Calculations on the gas-phase silylation Nb((CH3)3CN)(N(CH3)2)3 + Si2H6 → Nb((CH3)3CN)(N(CH3)2)2(SiH3) + SiH3N(CH3)2 with PBE0-D3(BJ)//ωB97X-D3(BJ) (remark: not checked against measurements) yield an activation enthalpy at 298 K (from separated reactants, singlet path) of 38.7 kJ/mol.
With PBE0-D3(BJ), we obtain for the gas-phase reaction InMe3 + H2S → InMe2(SH) + CH4 (remark: not checked against measurements; the barrier from the reactants' complex may be much higher) an activation enthalpy at 298 K (one step, from separated reactants) of 22.7 kJ/mol and an activation entropy at 298 K and 1 bar (one step, from separated reactants) of -148 J/(mol K).
Calculations on the gas-phase reaction As(NHtBu)3 → As(NH2)(NHtBu)2 + Me2C=CH2 with r2SCAN-D4//PBE0-D3(BJ) (remark: not checked against measurements) yield an activation enthalpy at 298 K (one step) of 267.4 kJ/mol.
Calculations on the gas-phase reaction Ru(dmap)3 + H2O → Ru(OH)(dmap)2 + Hdmap (dmap: 1-dimethylamino-2-propoxo) with PBE0-D3(BJ) (remark: not checked against measurements; the saddle lies below the separated products; the reactants first form a complex; the barrier from the reactants' complex may be much higher) yield an activation enthalpy at 298 K (one step, from separated reactants) of -22.6 kJ/mol and an activation entropy at 298 K and 1 bar (one step, from separated reactants) of -146 J/(mol K).
With CCSD(T)//PBE0-D3(BJ), we obtain for the gas-phase reaction Al(C2H5)2Cl → AlH(C2H5)Cl + C2H4 (remark: the same calculation in ωB97M-V missed its lab check on main-group barriers) an activation enthalpy at 298 K (one step) of 141.8 kJ/mol.
With ωB97M-V//PBE0-D3(BJ), we obtain for the gas-phase reaction Ti(nBu)Cl3 → TiHCl3 + C4H8 (C4H8: 1-butene) (remark: not checked against measurements; the saddle lies below the separated products) an activation enthalpy at 298 K (one step) of 122.5 kJ/mol, a Gibbs energy of activation at 298 K and 1 bar (one step) of 127 kJ/mol, a Gibbs energy of activation at 500 K and 1 bar (one step) of 128 kJ/mol and a Gibbs energy of activation at 700 K and 1 bar (one step) of 130 kJ/mol.
With ωB97M(2)//PBE0-D3(BJ), we obtain for the gas-phase reaction Ir(EtCp)(CO)2 + H2 → IrH(CO)2 + EtCpH (remark: not checked against measurements; the saddle lies below the separated products; oxidative addition wasn't searched) an activation enthalpy at 298 K (one step, from separated reactants) of 168.1 kJ/mol.
Calculations on the gas-phase reaction in which the acetylacetonate complex Ir(acac)(CO)$_{2}$ oxidatively adds SiH$_{2}$Cl$_{2}$ to afford IrH(SiHCl$_{2}$)(acac)(CO)$_{2}$ (acac: acetylacetonate) with r2SCAN-D4//ωB97X-D3(BJ) (remark: the same calculation in ωB97M-V missed its lab check on activation energies) yield an activation enthalpy at 298 K (from separated reactants, singlet path) of 40.7 kJ/mol.
Calculations on the gas-phase reaction Ru(tBu-amd)2(CO)2 + NH3 → Ru(NH2)(tBu-amd)(CO)2 + HtBu-amd (tBu-amd: N,N'-di-tert-butylacetamidinato) with PBE0-D3(BJ) (remark: not checked against measurements; the saddle lies below the separated products; the barrier from the reactants' complex may be much higher) yield an activation enthalpy at 298 K (one step, from separated reactants) of 61.0 kJ/mol and an activation entropy at 298 K and 1 bar (one step, from separated reactants) of -167 J/(mol K).
Calculations on the gas-phase reaction CH2C(OH)CHCO → CH2CCCO + H2O with ωB97M-V//PBE0-D3(BJ) (remark: this method missed its lab check on main-group barriers) yield an activation enthalpy at 298 K (one step) of 266.9 kJ/mol.
Calculations on Ni(dmap)2 + H → Ni(CH$_{3}$N(CH$_{3}$)CH$_{2}$C(CH$_{3}$)O)(dmap) + H$_{2}$ (abstraction, gas phase) (dmap: 1-dimethylamino-2-propoxide) with r2SCAN-D4//ωB97X-D3(BJ) (remark: the same calculation in ωB97M-V missed its lab check on activation energies) yield an activation enthalpy at 298 K (from separated reactants, doublet path) of -28.3 kJ/mol.
Calculations on the gas-phase abstraction Ru(chd)(CO)3 + H → Ru(cyclo[CH2CHCHCHCHCH])(CO)3 + H2 (chd: 1,3-cyclohexadiene) with r2SCAN-D4//ωB97X-D3(BJ) (remark: the same calculation in ωB97M-V missed its lab check on activation energies) yield an activation enthalpy at 298 K (from separated reactants, doublet path) of -17.1 kJ/mol.
With r2SCAN-D4//PBE0-D3(BJ), we obtain for the gas-phase reaction Mo(NMe2)6 + H2O → Mo(NMe2)5(OH) + HNMe2 (remark: not checked against measurements; the barrier from the reactants' complex may be much higher) an activation enthalpy at 298 K (one step, from separated reactants) of 169.4 kJ/mol.
Calculations on the gas-phase reaction Ru(C2H5)Cp(CO)2 + Si(NH2)4 → Ru(NHSi(NH2)3)Cp(CO)2 + C2H6 (second reactant: a molecular model of an amino group; surface modeled: silicon nitride) with PBE0-D3(BJ)//ωB97X-D3(BJ) (remark: not checked against measurements; another of the model's groups binds in the highest saddle, which may lie too low) yield an activation enthalpy at 298 K (from separated reactants, singlet path) of 147.0 kJ/mol.
Calculations on the gas-phase reaction BCl2(OtBu) → BCl2(OH) + Me2C=CH2 with CCSD(T)//PBE0-D3(BJ) (remark: not checked against measurements) yield an activation enthalpy at 298 K (one step) of 205.9 kJ/mol.
Calculations on the gas-phase reaction Mn(EtCp)2 + HF → Mn(EtCp)F + EtCpH with ωB97M(2)//PBE0-D3(BJ) (remark: not checked against measurements; a ground state's spin is unsure; the products need a change of spin; the barrier from the reactants' complex may be much higher) yield an activation enthalpy at 298 K (one step, from separated reactants) of 150.5 kJ/mol.